Simulation summary

r2SCAN run on Ge, O_i–P_Ge pair, at the experimental lattice parameters, charge state +1 finished: Bader charge of Ge (one atom 3.9 Å from the defect's centre) = 0.01 e, Bader charge of Ge (mean over 2 atoms 4.0 Å from the defect's centre) = -0.01 e, Bader charge of Ge (mean over 2 atoms 4.3 Å from the defect's centre) = 0.02 e, Bader charge of Ge (mean over 2 atoms 4.4 Å from the defect's centre) = -0.01 e, Bader charge of Ge (one atom 4.5 Å from the defect's centre) = 0.00 e